First-principles data

With r2SCAN+rVV10, we obtain for a vacuum-separated ZrO2 (110) slab containing 10 cation planes and constructed from the non-centrosymmetric orthorhombic structure (space group Pca2_1) (polar axis along c, clean surfaces) (remark: not checked against measurements) a σ_surf along the 5.08 Å cell vector (tension-positive convention) of -2.31 N/m, a surface stress perpendicular to the 5.08 Å cell edge (tensile positive) of 0.76 N/m and a shear surface stress abs(f_12) (axis 1 along the 5.08 Å lattice vector) of 0.02 N/m.